First-principles data

compound & space group & case & functional & remark & result \\
\hline
amorphous phase of In-Ga-Zn-O with 1:4:1 cation stoichiometry & - & Zn atom (bonded to 3 O and 1 H; to 5 O without the defect; 1.67 Å from the defect) at an O vacancy holding one H (charge -1; as H on metal; the missing O was bonded to 1 In, 2 Ga and 1 Zn; nearest metals Ga at 1.7 Å, Zn at 2.1 Å, In at 2.3 Å, Ga at 2.6 Å and Ga at 3.4 Å) & r2SCAN & such values missed their lab check; a learned potential made the glass; metals trap two of the electrons, and in HSE06 such forms are almost never as stable as charge +1; includes a lasting rearrangement of the glass & ⁶⁷Zn quadrupole coupling constant (C_Q) 25.5 MHz; asymmetry parameter of the nuclear quadrupole interaction 0.86 \\
bare (111)-oriented copper surface & - & C atom (in C8H13Pt; bonded to H, 2 C and Pt; one of 4 alike) of the adsorbed product of the step Pt(MeCp)Me3 → Pt(MeCp)Me2* + Me*, adsorbed at a surface density of 1.14 × 10¹⁴ per cm² & r2SCAN on r2SCAN+rVV10 geometries & the product may have lower forms; the hole is probably overscreened in this small cell; a charge-transfer final state, so the main line may lie higher & C Bader charge (core-hole state, incl. hole charge) -1.22 e; Bader electrons gained by the adsorbate upon core-hole creation (overestimates the charge transfer) 0.71 \\
(110) ZnF$_{2}$ & - & reaction Zn* + 2 F* + 2 Hacnac(g) → Zn vacancy + Zn(acnac)2(g) + 2 HF(g) (acnac = 4-iminopent-2-en-2-olate) at a top Zn atom (originally bonded to 5 F), 1.65 nm^2 surface supercell & RPBE//r2SCAN+rVV10 & r2SCAN+rVV10 missed its lab check on which materials etch & overall reaction energy, normalized per atom removed 1.46 eV \\
rutile titanium dioxide & - & Pd substitutional on Ti, charge -1, spin 1/2, about D2h symmetry, nucleus: O with 2 Ti at 1.88 to 1.97 Å and 1 Pd at 2.02 Å, 2.02 Å from the atom with the most spin, mean of 4 alike & HSE06 & - & isotropic ¹⁷O hyperfine constant A$_{iso}$ -15.8 MHz; ¹⁷O dipolar hyperfine coupling T (A∥ = a$_{iso}$ + 2T) -1.97 MHz; electric quadrupole interaction constant eQV_zz/h of O-17 -5.69 MHz; nuclear quadrupole coupling asymmetry η 0.50; net unpaired spin inside the atomic Voronoi polyhedron 0.009 electrons; s-orbital spin population in the atom's PAW sphere 0.002 electrons \\
the reactant complex of the gas-phase protolysis Rh(OH)2Cl + H2O → Rh(OH)3 + HCl & - & singlet & ωB97X-D3(BJ) & - & S − S(separated reactants) at 298 K and 1 bar -144.4 J/(mol K); sum of Hirshfeld charges on the atoms of the first reactant -0.14 e \\
PdSi (palladium monosilicide) & Pnma & isolated 0.84 nm thick (100) slab, 12-atomic-layer slab, Si-terminated on both sides, unrelaxed spacing of 0.97 Å to the subsurface Pd layer & r2SCAN & - & N(E$_{F}$) 0.238 states/(eV atom) \\
bare Ge(100), with buckled dimers (p(2×2)) & - & N atom (bonded to 2 C and Zr) of intact adsorbed ZrCp(NMe2)3, coverage 0.78 per nm² & r2SCAN on r2SCAN+rVV10 geometries & - & net Bader charge of the nitrogen atom in the ground state -1.28 e \\
amorphous phase of In-Ga-Zn-O with 3:2:1 cation stoichiometry & - & O atom (bonded to 2 In and 2 Zn; to 3 In and 2 Zn without the defect; 2.60 Å from the defect) at an O vacancy (charge 0; the missing O was bonded to 1 In, 1 Ga and 1 Zn; nearest metals Zn at 1.6 Å, Ga at 1.6 Å, In at 2.2 Å, Ga at 3.2 Å and Ga at 3.7 Å) & LAK on r2SCAN geometries & such values missed their lab check; a learned potential made the glass & electric quadrupole coupling constant C_Q of the O-17 nucleus 1.62 MHz \\
the reaction cyclo[C(CH2CH3)(O)CHCCHCH]* + O* → cyclo[C(CH2CH3)(O)CHCCCH]* + OH* on Ir(100) & - & - & harmonic transition-state theory on RPBE//rev-vdW-DF2 & - & log10(k$_{f}$/s⁻¹) at 200 °C, per site at unit coverages 0.8; log10(k$_{f}$/s⁻¹) at 300 °C, per site at unit coverages 2.9; log10(k$_{f}$/s⁻¹) at 400 °C, per site at unit coverages 4.5; log10 of the reverse rate constant in s⁻¹ at 300 °C, per site at unit coverages 1.9 \\
aqueous-phase scission of the silicon–nitrogen bond in SiF$_{3}$-N(CH$_{3}$)SiH$_{3}$ (a molecular model for SiCN) by the F⁻ ion & - & explicit solvation by 3 further H2O, 1 mol dm⁻³ etchant, by an associative mechanism & LC-ωPBE-D3(BJ)/SMD//B3LYP-D4 & this method missed its lab check; no saddle was found, so a constrained structure stands in for it; in ωB97M-V/SMD it lies below a neighboring minimum, so is no barrier from that side & Gibbs free energy of the first transition state (Si-F bond formation) relative to the separated reactants at 25 °C 34.5 kJ/mol \\
amorphous phase of In-Ga-Zn-O with 1:3:6 cation stoichiometry & - & 13 non-hydroxyl O atoms (those within 4 Å of the defect) at interstitial H (charge +1; as a hydroxyl; nearest metals Zn at 2.4 Å, Zn at 2.4 Å, Zn at 2.6 Å, Ga at 2.8 Å and Zn at 2.8 Å) & r2SCAN & not checked against measurements; a learned potential made the glass; includes a lasting rearrangement of the glass; without the cell's charged background, about 0.2 eV higher per unit of positive charge & mean O 1s ΔBE (initial state, same atoms, defective minus defect-free) 0.06 eV \\
Ruddlesden-Popper Sr$_{5}$Ti$_{4}$O$_{13}$ supercell (2 f.u.) in which Pb replaces 4 of the Sr atoms & - & lowest-energy ordering found, zero-stress cell, space group P$\bar{1}$, in-plane axes of the ideal RP cell labeled a ≤ b, single domain at 0 K under fixed strain & PBEsol & the same calculation in r2SCAN+rVV10 missed its lab check & effective k value along a over ±1 MV/cm 149; induced polarization along the a axis at E = 1 MV/cm 13.14 μC cm⁻²; energy storage density at 1 MV/cm along the a axis 5.20 J/cm³ \\
Al diffusion along the Σ5 (210)[001] symmetric tilt grain boundary in fcc Rh & - & - & r2SCAN & this method missed its lab check & segregation energy, E$_{seg}$, with respect to the most stable bulk site in Rh (negative for attraction) -0.28 eV \\
θ-alumina & C2/m & defect pair of a Hf substitutional on Al and a missing Al atom, global-minimum configuration found for each charge state & r2SCAN & the spin is unsure; the supercell may bias an open shell's anisotropy; not checked against measurements & lowest principal value of the force dipole tensor at defect charge q = 0 (positive when it dilates the crystal) -2.7 eV; middle principal value of the elastic dipole tensor P$_{ij}$ at q = 0 (positive = expands the crystal) 2.1 eV; largest principal value of the elastic dipole tensor in charge state 0 (positive for lattice expansion) 19.3 eV \\
ZrSiO4 & I41/amd & Cr on Si's site & DD-RSH-CAM & - & nearest-neighbor Cr-O distance (charge state +2) 1.60 Å; displacement of Cr from the lattice site in charge state +2 0.00 Å; nearest-neighbor Cr-O distance (charge state +1) 1.66 Å; displacement of Cr from the lattice site in charge state +1 0.00 Å; nearest-neighbor Cr-O distance (charge state 0) 1.72 Å; displacement of Cr from the lattice site in charge state 0 0.00 Å \\
three-coordinated Si dangling-bond site (all three neighbours O) near the interface of SiO$_{2}$ on a Si(001) substrate, interface model 3 & - & 3.6 Å into the amorphous SiO2 from interface 2, total charge 0, reaction: Si• + H2S → Si-SH + H & r2SCAN+rVV10 & one path at one site in one model; not checked against measurements & relative energy of the initial state (zero: separated neutral dangling bond and H$_{2}$S gas molecule) -0.44 eV; TS energy referenced to the separated reactants, neutral dangling bond and gas-phase H$_{2}$S -0.29 eV; energy of the reaction-path end point relative to the neutral dangling bond and H$_{2}$S at infinite separation -0.38 eV \\
HfB$_{2}$ (hafnium diboride) & P6/mmm & Fe substitutional on B & RPBE on r2SCAN geometries & not checked against measurements; may not be converged with the cell's size & solution energy of Fe relative to bulk Fe and bulk B 3.88 eV \\
single aluminum vacancy near the interface of fully strained Al$_{0.5}$Ga$_{0.5}$N on (0001)-oriented GaN & - & distance 4.1 Å into the Al$_{0.5}$Ga$_{0.5}$N from interface 1, Ga-face GaN(0001) against Al$_{0.5}$Ga$_{0.5}$N, site coordinated by 4 N & HSE06 & one site in one model & total spin magnetisation in charge state 0 3 μ_B; smallest N-N interatomic distance across the vacant site (charge state 0) 3.44 Å; largest atomic Hirshfeld spin population, on N, charge state 0 0.62 μ_B \\
transfer of one hydrogen atom from CH$_{3}$OH* to the surface, leaving CH$_{2}$OH*, on Ru(0001) initially covered with 1.3 Cp rings/nm² & - & cell cross-section 1.59 nm^2 & optB88-vdW//rev-vdW-DF2 & the same calculation in rev-vdW-DF2 missed its lab check on clean surfaces' barriers & E$_{a}$ from the adsorbed reactant 0.81 eV; E$_{a}$,rev (from separately adsorbed products) 0.92 eV \\
hydrogenated amorphous silicon, with 10% H (modelled as H12Si108) & - & one Kr atom, at one cell's lowest site, centred 2.83 Å from the nearest atom of the undisturbed glass, closest contact Kr to Si 3.01 Å & r2SCAN+rVV10 & not checked against measurements; a learned potential made the glass & insertion energy (from the gas phase, negative when bound) 0.88 eV; ZPE term in the dissolution energy 0.02 eV \\
diamond cubic Si & Fd-3m & B on Si's site next to Pt on Si's site, net spin 0 μB at charge +1 and 1 μB at charge 0 & r2SCAN & from an extrapolated curve; such barriers missed their lab check, and real ones can be far lower & E$_{b}$,n (classical, CC diagram, q = +1 before capture) 1.06 eV \\
the aqueous cleavage of the Si-N bond of Si(OSi(OH)3)(OH)2-NHSiH3 (a cluster model of nitride with silica on it) by HF with HCl & - & 3 further explicit waters, etchant at 1 mol/L, its parts already together, associative path & ωB97M-V/SMD//B3LYP-D4 & this method missed its lab check; ωB97M-V's Si-N barriers are far below those from measured etch rates & activation free energy at 25 °C (largest rise from the reactants or any earlier minimum) 20.9 kJ/mol; per-bond log10 TST rate (rate in s⁻¹) for 1 M preassociated etchant at T = 25 °C 9.1 \\
extra Rh atom in H-free amorphous silicon oxycarbide with 9% C & - & net charge +2, Fermi energy at midgap, cell average over ground-state sites & DD-PBE0 on r2SCAN geometries & not checked against measurements; the glass is a bond-switching model; this method may prefer other sites & solution energy referenced to the isolated Rh atom 0.62 eV \\
CoH(PF$_{3}$)$_{4}$(ads) → Co(PF$_{3}$)$_{4}$(ads) + H(ads) on CoSi$_{2}$(110) with mixed Co/Si termination & - & - & harmonic transition-state theory on rev-vdW-DF2 & this method missed its lab check on barriers & log10(k$_{f}$/s⁻¹) at 200 °C 8.0; log10(k$_{f}$/s⁻¹) at 300 °C 8.8; log10(k$_{f}$/s⁻¹) at 400 °C 9.5; log10 of the reverse rate constant in s⁻¹ at 300 °C, per site at unit coverages 11.8; log₁₀ of the surface reaction probability per collision from the gas phase at 300 °C -4.4 \\